Computed values

α-cristobalite SiO2(101) with a single-silanol surface concentration of 4.9 × 10¹⁴ cm⁻², reaction O-AlMe(OH)* + H2O → O-Al(OH)2* + CH4 (co-reactant's ligand exchange; following O-H* + AlMe3 → O-AlMe2* + CH4 and then O-AlMe2* + H2O → O-AlMe(OH)* + CH4; the grafted Al is bonded to one O and one OH of the surface), slab area 1.63 nm² per cell by r2SCAN+rVV10 → highest occupied orbital energy E_HOMO of the reacted slab (vacuum level at zero, any gaseous product desorbed) -7.56 eV, slab LUMO energy relative to vacuum after the reaction step (any gaseous product removed) -1.40 eV, shift in the cell's dipole toward the vacuum after the step and purge of any gaseous product, referenced to the pre-step surface 0.20 e Å
H-terminated 4H-SiC(0001) with one H per surface Si, reaction Si-H* + WF6 → Si-WF5* + HF (ligand exchange on a hydrogen-ended surface), slab area 0.98 nm² per cell by r2SCAN+rVV10 (remark: on the hexagonally stacked one of this polytype's two terraces) → highest occupied orbital energy E_HOMO of the reacted slab (vacuum level at zero, any gaseous product desorbed) -6.40 eV, slab LUMO energy relative to vacuum after the reaction step (any gaseous product removed) -5.00 eV, shift in the cell's dipole toward the vacuum after the step and purge of any gaseous product, referenced to the pre-step surface -0.15 e Å
amorphous Si3N4 with 4.3 NH2 and 4.3 NH per nm², etch step (*N)3Si(OH) + H2O(g) + H2O(g) → (*N)2Si(OH)2 + *NH + H2O(g) (H2O breaking the Si-N back bond, with a second H2O as the proton's relay), at the Si that starts bonded to O at 1.65, N at 1.73, N at 1.78 and N at 1.79 Å, whose 1.78 Å bond breaks, 1.16 nm² cell by r2SCAN+rVV10 (remark: its edge-sharing tetrahedra may be unusually reactive; one patch of a glass that a learned potential made; one site of one small amorphous model; the surface is metastable, as it has a lower form) → top of the slab's occupied states relative to vacuum at the end of the step, with any evolved gas removed -5.13 eV, lowest unoccupied energy level of the slab relative to vacuum after the reaction step and removal of any gaseous product -1.25 eV, shift in the out-of-plane dipole per cell relative to the pre-step surface (positive toward vacuum, after reaction and loss of any volatile product) -0.38 e Å
H-terminated Ge(110) (one H per surface Ge atom), etch step (*Ge)(*GeH)2GeCl + H2O(g) → (*Ge)(*GeH)GeCl(OH) + *GeH2 (H2O breaking the Ge-Ge chain bond), supercell cross-section 1.36 nm² by r2SCAN+rVV10 (remark: its k-points omit Γ, so the gap may be too wide) → slab HOMO energy vs. vacuum before the reaction step -5.20 eV, lowest unoccupied level of the slab relative to the vacuum level before reaction -3.07 eV